Calculated properties

When an N atom (in C3H8N; bonded to 2 C, and to Ti of the surface) of the adsorbed product of the step Hf(NEtMe)4 → Hf(NEtMe)3* + NEtMe* on bare (100) face of TiN (adsorbed at an areal density of 0.86/nm²) is calculated with r2SCAN ΔSCF on r2SCAN+rVV10 geometries (remark: its lab check passed, but had no case like this; the product may have lower forms), the N 1s core-level shift excluding final-state screening, relative to the same line of the substrate is -0.25 eV. We ran ωB97M-V/SMD//B3LYP-D4 on Ge–O bond cleavage in GeCl₂(OH)-OGeH₃ (a cluster model of GeO₂) by F⁻ in aqueous solution (3 additional explicit H₂O, etchant at 1 mol L⁻¹, associative reaction path) (remark: this method missed its lab check) and found that its third-intermediate (adduct) electronic energy relative to the reactants at infinite separation is -78.8 kJ/mol, its electronic energy of the fourth transition structure (breaking of the Ge–O bond) measured from the reactants at infinite separation is -66.1 kJ/mol and its electronic energy of the exit-channel complex relative to the separated-reactant asymptote is -84.2 kJ/mol. We ran PBEsol ΔSCF on r2SCAN+rVV10 geometries on an N atom (bonded to 2 C and Hf, and to Hf of the surface; one of 2 alike) of intact adsorbed Hf(NEtMe)4 on bare monoclinic HfO2(-111) (coverage 0.76 per nm²) (remark: its lab check passed, but had no case like this) and found that its binding energy E_b of the nitrogen 1s level with respect to the vacuum level of the surface without adsorbates (calibrated to one measured line) is 402.89 eV. When HfCl₄ adsorption on the pristine WC(0001) slab with W termination (non-dissociative adsorption, θ = 1.14 nm⁻²) is calculated with rev-vdW-DF2 (remark: partly dissociated, with a bond stretched by over 18%; at best metastable, as a reacted form is lower in r2SCAN+rVV10), the shortest bond from adsorbate Hf to surface W is 2.83 Å. When MoO2Cl2 adsorbed on a full inhibitor layer of ethanol (bound by EtOH + OH* → C2H5O* + H2O; 5.4 per nm²) on a-Al₂O₃ (7.2 OH/nm²) (A = 1.11 nm² per cell) is calculated with HSE06-D3(BJ)//r2SCAN+rVV10 (remark: not checked against measurements; one patch of a glass that a learned potential made; the slab has a lower form), the molecular adsorption energy (negative if bound) is -0.94 eV. When the reaction O-H* + Ru(tmm)(CO)3 → O-Ru(CO)3(tmm·H)* (Ru(tmm)(CO)3 = tricarbonyl(trimethylenemethane)ruthenium) at a full inhibitor layer of trimethoxy(propyl)silane (bound by Si(nPr)(OMe)3 + H* → SiC5H13O2* + CH4O; 2.8 per nm²) on amorphous SiO2 with 4.1 OH per nm² (1.45 nm² cell) is calculated with rev-vdW-DF2//r2SCAN+rVV10 (remark: not checked against measurements; from a constrained structure, not a true saddle; one patch of a glass that a learned potential made; the slab has a lower form; the true top may be higher), the transition-state energy relative to the separated reactants is 1.91 eV, the activation energy E_a referenced to the adsorbed state is 2.31 eV and the TS energy on the inhibited surface relative to that on the uninhibited surface, each at its best site is 1.68 eV. When SiMe3Cl adsorbed on amorphous InGaZnO4 with 6.9 OH per nm² (coverage 0.86 per nm², reacted: split into SiC3H9 (on O) and Cl (on In), 1 Si-Cl bond opened) is calculated with r2SCAN+rVV10 (remark: not checked against measurements; one small patch, and a learned potential made the glass; the surface is metastable, as it has a lower form; other products may be lower), the reactive adsorption energy E_ads vs. gas-phase adsorbate (more negative = stronger binding) is -1.83 eV. When gaseous HfMe2 (name: dimethylhafnium) is calculated with CCSD(T)//ωB97X-D3(BJ) (remark: not checked against measurements; the spin-orbit correction may lower a closed shell slightly too much), the VIE is 6.80 eV, the adiabatic IP is 6.60 eV, the vertical electron affinity (VEA) is 0.31 eV and the adiabatic electron affinity (AEA) is 0.39 eV. When the reaction SiHCl(g) + H* → SiH2Cl* (insertion in a surface bond) at a surface Si atom at a step's edge on 4H-SiC(0001̄) with bilayer steps and an adsorbed H layer (A = 2.62 nm² per surface cell) is calculated with HSE06-D3(BJ)//r2SCAN+rVV10 (remark: not checked against measurements), the E_a (relative to the adsorbed state) is 0.45 eV, the transition-state energy relative to the separated reactants is -0.63 eV and the activation energy of the reverse reaction is 1.69 eV. When Ta_2 cluster adsorbed on W(110) (most stable configuration found, no reaction with the surface) is calculated with RPBE (remark: the same calculation in r2SCAN+rVV10 missed its lab check), the E_b = [n E_adatom/slab − E_cluster/slab − (n − 1) E_slab]/n is 0.18 eV, the reaction energy for cluster(N) → cluster(N−1) + isolated adatom, all adsorbed is 0.36 eV, the ΔE per atom relative to bulk metal is 0.60 eV and the mean adsorption energy per atom relative to free atoms (positive = exothermic) is 6.87 eV. We ran transition-state theory with Eckart tunneling on PW6B95-D3(BJ)//ωB97X-D3(BJ) on the gas-phase reaction Si(OCH3)3(CH2CH2CH3) + HOSiH2OSiH2OH → Si(OCH3)2(CH2CH2CH3)(OSiH2OSiH2OH) + CH3OH (path: proton relay through the neighboring OH; second reactant: a molecular model of a pair of neighbouring silanols; surface modeled: silica) (remark: not checked against measurements; the direct proton transfer may be lower) and found that its log10 of the high-pressure-limit rate constant (cm³ molecule⁻¹ s⁻¹) at 100 °C is -29.6, its log10 of the high-pressure-limit rate constant (cm³ molecule⁻¹ s⁻¹) at 200 °C is -27.4, its log10 of the high-pressure-limit rate constant (cm³ molecule⁻¹ s⁻¹) at 300 °C is -25.9 and its log10 of the high-pressure-limit rate constant (cm³ molecule⁻¹ s⁻¹) at 400 °C is -24.8. When Hf(OtBu)4 adsorbed on β-Si3N4(0001) with 6.0 F and 6.0 NH per nm² (non-dissociative adsorption, θ = 0.67 nm⁻²) is calculated with rev-vdW-DF2//r2SCAN+rVV10 (remark: not checked against measurements), the binding energy to the surface (negative if bound) is -0.66 eV. We ran r2SCAN+rVV10 on a surface Ru atom (bonded to O and 9 Ru, and to N of the adsorbate; 1.0 Å below the adsorbate-free surface's top heavy atom; one of 2 alike) beside the adsorbed product of the step Hf(NMe2)4 → Hf(NMe2)3* + NMe2* on Ru(0001), with a quarter layer of O in hcp hollows (2×2) (coverage 0.99 per nm²) (remark: the product may have lower forms) and found that its bond distance R(Ru–O) is 2.10 Å, its shortest Ru–Ru bond length is 2.53 Å, its largest bonded Ru–Ru distance is 2.85 Å and its Ru–N bond length to the adsorbate is 2.11 Å. We ran DFT-PBEsol on m-phase ZrO₂ (P21/c) containing scandium at 6.25% and niobium at 6.25% of all cations (fully relaxed, single Zr₂₈Sc₂Nb₂O₆₄ SQS) (remark: not checked against measurements) and found that its pseudocubic short-axis length is 5.111 Å, its middle pseudocubic lattice parameter is 5.195 Å and its length of the longest pseudocubic cell edge is 5.282 Å. We ran optB86b-vdW on r2SCAN geometries on W migration by the vacancy mechanism in Al3Sc in Pm-3m (on Al's site, paired with a vacancy of Al) (remark: not checked against measurements) and found that its vacancy–solute binding energy, positive for attraction is 0.12 eV. We ran harmonic transition-state theory on RPBE//rev-vdW-DF2 on the reaction RuCl* + H* → Ru* + HCl* on Ru/Si-terminated CsCl-type RuSi(110) and found that its log10 of the forward rate coefficient in s⁻¹ per surface site at 200 °C, for unit coverages of the reactants is -2.9, its log10 of the forward rate coefficient in s⁻¹ per surface site at 300 °C, for unit coverages of the reactants is 0.1, its log10 of the forward rate coefficient in s⁻¹ per surface site at 400 °C, for unit coverages of the reactants is 2.3 and its log10 of the reverse rate constant in s⁻¹ at 300 °C, per site at unit coverages is 13.1.